tetragonal InGaP2(112) [zincblende (110)] covered by orthorhombic Bi2MoO6(100); r2SCAN+rVV10 with HSE06 band edges; valence offset (film less substrate): -2.33 eV; conduction offset (film less substrate): -1.07 eV
LiYF4(112)/TiAl(101) interface; r2SCAN+rVV10 (remark: this method failed a lab check: a work of adhesion's change between two substrates); work of separation: 0.74 J/m²; work of adhesion (at most twice the metal's surface energy): 0.74 J/m²; contact angle: 130 degrees
MgO(001)/Be(0001) interface; r2SCAN+rVV10 with HSE06 band edges; electron barrier: 4.99 eV
cubic LuPd(111)/orthorhombic PtSi(101) junction; r2SCAN+rVV10; work of separation: 3.01 J/m²; shortest distance across: 2.62 Å; contact potential: -2.32 eV